DFT results

GaAlTeS in P3m1, no. 156, ε_biax = -2.4% in the (0001) plane, all other strains zero | DD-r2SCANH | calculated direct band gap 1.941 eV
Y2S2Se in Immm, on the lattice of Sc2S2Se | HSEsol | calculated direct band gap 2.598 eV